DFT results

rev-vdW-DF2 gives the reaction CH* → C* + H* on Al-terminated θ-CuAl2(001) (remark: not checked against measurements) a reaction energy with each species adsorbed separately of 1.11 eV.

r2SCAN+rVV10 with PBEsol's Born charges and ε∞ predicts that anatase TiO2 with 4 interstitial H and 1 Ti vacancy in 16 formula units (minimum-energy configuration among those examined, no residual stress, sp. gr. P-4, anatase parent-cell axes (a ≤ b), monodomain at constant strain and 0 K) (remark: this method missed its lab check) has a mean static dielectric constant ε0 of 48.4, a static dielectric tensor component εaa of 60.6, a static dielectric constant along b of 60.6 and a c-axis static κ of 24.1.

r2SCAN-D4//ωB97X-D3(BJ) predicts that the precursor complex in the gas-phase ligand metathesis of IrF6 with TiCl4 giving IrClF5 and TiCl3F (spin quartet) (remark: not checked against measurements; strong spin-orbit coupling is left out) has a H − H(separated reactants) at 298 K of 20.7 kJ mol⁻¹.

hybrid DFT (HSE06) gives interstitial W diffusion in baddeleyite (zirconium(IV) oxide) (path: the lowest for long-range travel along one line, charge +2) (remark: a rival form or path lies close; not checked against measurements) an activation volume for migration (positive when the barrier increases with pressure) of 4.8 Å3, a ∂Em/∂ε_biax in the (001) plane, tensile strain positive of -215 meV/% and a strain sensitivity of the diffusion (migration) barrier, ∂Em/∂ε, uniaxial stress along [100], tension positive of -7 meV/%.

harmonic transition-state theory on RPBE//rev-vdW-DF2 predicts that C5H6(ad) → C5H5(ad) + H(ad) on TaSi2(10-12) (Si-terminated) (remark: a much lower path may exist) has a log10 k_fwd (s⁻¹) at 200 °C of 4.7, a log10 k_fwd (s⁻¹) at 300 °C of 6.3, a log10 k_fwd (s⁻¹) at 400 °C of 7.5, a log10 of the reverse rate constant in s⁻¹ at 300 °C, per site at unit coverages of 5.0 and a log10 of the reactive sticking coefficient at 300 °C of -11.2.

r2SCAN on PBEsol geometries gives Si randomly substituted for Mo in trimolybdenum silicide [Pm-3n] (Mo-site fraction 4%, overall site fraction 3.1/100) an electronic density of states at the Fermi energy, N(EF) of 0.47 states/(eV atom).

PBEsol on r2SCAN geometries predicts that an excess Rb atom dissolved in fluorosilicate glass (SiOF) at 7% F (Fermi level in the centre of the gap) (remark: not checked against measurements; the glass is a bond-switching model) has an energetically favored charge state of 1 e.

HSE06 on r2SCAN geometries predicts that an O atom (bonded to 4 In; 2.53 Å from the defect) at an O vacancy (charge 0; the missing O was bonded to 4 In; nearest metals In at 2.0 Å, In at 2.0 Å, In at 2.5 Å, In at 3.0 Å and Zn at 3.4 Å) in amorphous InGaZnO_x (In/Ga/Zn molar ratio 10/1/1) (remark: such values missed their lab check; a learned potential made the glass; it may ionize in a larger cell) has a ¹⁷O quadrupole coupling C_Q (eQV_zz/h) of -1.97 MHz.

r2SCAN ΔSCF on r2SCAN+rVV10 geometries predicts that a C atom (bonded to H, C and N; one of 2 alike) of intact adsorbed imidazole on (110) surface of molybdenum with a 2×1 superstructure of oxygen in threefold hollows at half-monolayer coverage (areal coverage of 0.89 per square nanometer) (remark: not checked against measurements; at best metastable, as a reacted form is lower) has a core-level C 1s binding-energy shift (relative to C bonded to H, C and N in gaseous imidazole, 1.37 and 1.37 Å from its heavy neighbours, after adding the adsorbate-free surface's work function) of -0.13 eV, an initial-state part of the C 1s shift (relative to C bonded to H, C and N in gaseous imidazole, 1.37 and 1.37 Å from its heavy neighbours, after adding the adsorbate-free surface's work function) of 2.47 eV and a final-state (screening) part of the C 1s shift (relative to C bonded to H, C and N in gaseous imidazole, 1.37 and 1.37 Å from its heavy neighbours, after adding the adsorbate-free surface's work function) of -2.60 eV.

harmonic transition-state theory on RPBE//rev-vdW-DF2 predicts that the reaction cyclo[CCCCHCH]* → CCHCHCC* on Al/Ir-terminated IrAl(110) has a log10 k_fwd (s⁻¹) at 200 °C of 5.2, a log10 k_fwd (s⁻¹) at 300 °C of 6.6, a log10 k_fwd (s⁻¹) at 400 °C of 7.7 and a log10(k_−1/s⁻¹), reverse step, T = 300 °C of -2.7.

HSE06-D3(BJ)//r2SCAN+rVV10 gives the etch step (*Ge)2(*SiH)SiH + H2O2(g) → (*Ge)2SiH(OH) + *SiH(OH) (H2O2 breaking the Si-Si dimer bond; Ge in place of two of the site's Si neighbours) on Si(100)-(2×1) slab fully H-capped at the dimers, one H per dimer atom (1.18 nm² supercell) (remark: not checked against measurements) a ΔE_ads before reaction (negative if bound) of -0.21 eV and an E_rxn at the lowest-energy site found, separated reactants → product of -5.19 eV.

RPBE gives Al_Zr–V_Zr defect complex in Al1 Zr1 [Cmcm] (remark: not checked against measurements; its lowest form is Al vacancy plus 2 × Al on Zr's site) a complex binding energy for Al vacancy and 2 × Al on Zr's site (energy released on pairing) of 0.79 eV.

HSE06 on r2SCAN geometries predicts that an O atom (bonded to 1 In and 2 Ga at 1.89 to 2.07 Å) in amorphous In-Ga oxide (In:Ga = 1:2) (defect-free, quenched sample 2) (remark: such values missed their lab check; a learned potential made the glass) has a ¹⁷O quadrupole coupling C_Q (eQV_zz/h) of 5.82 MHz.

r2SCAN with HSE06 band edges gives a Li_{i} center in ordered Ge0.25Si0.75 [P-4m2] (ordered alloy) (remark: a lower state may be missing; this method missed its lab check) a maximum stable charge state of 1 e and a lowest stable charge state of 0.00 e.

hybrid DFT (HSE06) gives O-vacancy defect in a-In-Ga-Zn-O of metal composition In:Ga:Zn = 1:2:1 (atomic) (mean over samples, EF = E_CBM, vs. ½O2) (remark: a learned potential made the glass; not checked against measurements) a lowest defect formation energy over all sites, charge state +2 of 2.38 eV and a lowest defect formation energy over all sites, charge state 0 of 2.53 eV.

RPBE on rescaled r2SCAN geometries gives Cl at a vacancy trap on the Ni sublattice of nickel monosilicide [Pnma] (remark: not checked against measurements; the small cell strains the interstitial, raising its energy) a log10 of the vacancy concentration per host atom required to trap 50% of the Cl at 100 °C of -24.5, a log10 of the vacancy concentration per host atom required to trap 50% of the Cl at 400 °C of -13.7 and a log10 of the vacancy concentration per host atom required to trap 50% of the Cl at 800 °C of -8.7.

ωB97M-V//ωB97X-D3(BJ) predicts that gaseous CoF3⁺ (sextet, cation of: cobalt trifluoride) (remark: a ground state's spin is unsure) has an electronic energy of the quartet relative to the sextet of 0.12 eV.

transition-state theory on r2SCAN+rVV10 predicts that the etch step SF6(g) → 3 F (each on 1 W) + SF3 (near the surface, with no covalent bond to it), where the SF3 is held as a cation (SF6 breaking its S-F bond) on bare W(110) (1.13 nm² cell) (remark: not checked against measurements) has a base-10 logarithm of the forward rate per unoccupied site in s⁻¹, from the gas at 1 Torr, 250 °C of 4.4, a base-10 logarithm of the forward rate per unoccupied site in s⁻¹, from the gas at 1 Torr, 600 °C of 4.2, a lg(k/s⁻¹) at 25 °C, reactant already adsorbed of 11.4 and a lg(k/s⁻¹) at 250 °C, reactant already adsorbed of 12.1.

DFT (r2SCAN) gives indium monophosphide [F-43m] (uniaxial tension along [111] superimposed on a constant hydrostatic pressure of 4 GPa, other stress components relaxed, stress and strain relative to the hydrostatic state) a true stress σ at a tensile strain of 15% of 15.9 GPa.

ωB97X-D3(BJ) predicts that gaseous TeH(NCO) (name: hydrido(isocyanato)tellurium) has a ZPE of 0.539 eV, a lowest harmonic vibrational wavenumber of 66 1/cm and a highest vibrational frequency in the harmonic approximation of 2338 1/cm.

r2SCAN+rVV10//rev-vdW-DF2 gives the Langmuir–Hinshelwood step cyclo[C(CHCH)CCHCHCH](a) + O(a) → cyclo[C(CHC)CCHCHCH](a) + OH(a) over Rh(211) (remark: not checked against measurements; the slab's lower magnetic state isn't used) a reaction energy with each species adsorbed separately of -0.29 eV.

DFT (r2SCAN) predicts that F bound to a monovacancy in metallic silver [Fm-3m] (F coordinated by 12 Ag) (remark: rough, from a coarse k-mesh) has a trace of the relaxation volume tensor of -5.5 Å3.

DD-r2SCAN gives a Be_{Hf} center in monoclinic hafnium(IV) oxide (M_tot = 0 μ_B at q = 0, M_tot = 1 μ_B at q = -1, metastable state at q = -1) (remark: it has rearranged away from the named sites; the same atoms are lower as another defect; one charge is never the lowest (negative U); the carrier changes its orbital on the way; one vibration describes it poorly; the host also self-traps holes; such barriers missed their lab check, and real ones can be far lower) a ΔEb for hole capture, q = -1 (classical, from potential energy curves along the configuration coordinate) of 0.57 eV.

transition-state theory on r2SCAN+rVV10 gives the reaction O-H* + ZrCp(NMe2)3 → O-Zr(NMe2)3* + CpH (ZrCp(NMe2)3 = (cyclopentadienyl)tris(dimethylamido)zirconium) on a-SiO2 with an OH site density of 4.1 sites/nm² (1.45 nm² periodic slab, gas held at 10 Pa) (remark: this method missed its lab check on sticking probabilities; a lower path may exist; one patch of a glass that a learned potential made; the saddle may be that of another motion; the slab has a lower form; with estimated vibrations) a log10 of the attempt frequency for reaction from the adsorbed state in s⁻¹ at 250 °C of 10.5 and a log10[k(250 °C)/s⁻¹] for the adsorbed precursor state reacting of -2.8.